Calculated properties

With detailed balance with unit sticking on RPBE//rev-vdW-DF2, we obtain for Hdmpd adsorbed on Ru(10-11) (Hdmpd: 2,4-dimethyl-1,3-pentadiene) (remark: the same calculation in rev-vdW-DF2 missed its lab check on binding energies) a log10 of the desorption rate constant in s⁻¹ (200 °C) of 10.8, a log10 of the desorption rate constant in s⁻¹ (300 °C) of 12.2 and a log10 of the desorption rate constant in s⁻¹ (400 °C) of 13.3.

Calculations on N replacing O next to Al replacing Ga in InGaZnO4 (indium gallium zinc oxide) in P2/m (Ga and Zn ordered in rows, charge +2, spin 1/2, on the O site with 2 Ga and 2 Zn at a mean 1.99 Å, about Cs symmetry, nucleus: Ga with 5 O at 1.87 to 2.17 Å, 4.23 Å from the atom with the most spin, mean of 2 alike) with DD-PBE0 on HSE06 geometries yield a quadrupole coupling eQVzz/h of ⁶⁹Ga of -10.2 MHz and a net spin on the atom (in its Voronoi cell) of 0.000 electrons.

With r2SCAN+rVV10, we obtain for HCl on the (101) face of fluorinated anatase TiO2 with 5.2 terminal F and 5.2 bridging F per nm² (molecular adsorbate, areal density 0.86 nm⁻²) a deformation energy of the surface of 0.02 eV, a deformation energy of the adsorbate of 0.00 eV, an interaction energy of the deformed adsorbate and surface of -0.23 eV, a nonlocal dispersion term of the adsorption energy of -0.11 eV, a zero-point energy change on adsorption of 0.03 eV and a highest harmonic wavenumber of the adsorbate of 2908 cm-1.

With HSE06 ΔSCF on r2SCAN geometries, we obtain for F replacing O next to Al replacing Hf in HfZrO4 (hafnium zirconium oxide) in Pc (polar orthorhombic phase, Hf and Zr in alternate (001) planes, charge 0, on the O site with 2 Hf at 2.04 to 2.13 Å and 1 Zr at 2.17 Å, atom: F with 1 Al at 1.99 Å, 1 Hf at 2.39 Å, 1 Zr at 2.44 Å and 1 O at 2.54 Å, part of the defect) (remark: such values missed their lab check, which had only other elements) a core-level F 1s binding-energy shift (relative to F on O's site at charge +1) of -0.87 eV.

With r2SCAN+rVV10, we obtain for an O atom (in CO; bonded to C) of the adsorbed product of the step Mo(CO)6 → Mo(CO)5* + CO* on uncovered (111) face of platinum (θ = 0.94 nm⁻²) (remark: the program warned about the relaxation's electronic state; the product may have lower forms) a bond length O-C of 1.18 Å and a height above the adsorbate-free surface's top heavy atom of 2.6 Å.

Calculations on TaN in P-62m with r2SCAN meta-GGA yield a formation energy of -1.33 eV/atom. In the lab, TaN (phase not stated) shows a formation enthalpy of -252.3 kJ/mol, or -1.307 eV/atom (298 K).

With r2SCAN + T-matrix and Boltzmann transport, we obtain for Fe on C's site in 3C-SiC in F-43m (charge +1, 1 unpaired electron, Fe relaxed off the site, like an interstitial beside a vacancy, no free-carrier scattering) (remark: this method missed its lab check on dopants that give free carriers; the defect's scattering is probably a little low; leaves out scattering by the defect's spin or reorientation; may not be converged in the phonon mesh) a threshold defect concentration (lowering the lattice thermal conductivity at 300 K by 10%) of 1.7e+18 cm⁻³ and a threshold defect concentration (lowering the lattice thermal conductivity at 300 K by 50%) of 3.6e+19 cm⁻³.

With r2SCAN+rVV10, we obtain for the reaction Ge-H* + aniline → Ge-NHPh* + H2 on Si0.5Ge0.5(100), with OH on each dimer's Si and H on its Ge, on alternate sides of the row (in-plane cell area 1.22 nm²) (remark: one random arrangement of the alloy) a length of the new N-Ge bond in the product of 1.90 Å.